At the GGA-PBEsol level, Al$_{3}$GaFe$_{4}$ (Pmmm) shows a DOS within ~0.4 eV of E$_{F}$ of 1.111 states/eV per atom, a degree of spin polarisation around E$_{F}$ of -56.63 %, a G$_{H}$ of 103.8 GPa, a Young's modulus E in the Hill approximation of 263.6 GPa, a maximum site-projected spin moment of 0.948 Bohr magnetons and a Hill-averaged Poisson ratio of 0.270. According to GGA-PBEsol, a neutral W vacancy (site 1 of 3) in VW3Se8 (Pmm2) (24-atom cell) has a DOS within ~0.4 eV of E$_{F}$ of 0.355 states/eV per atom.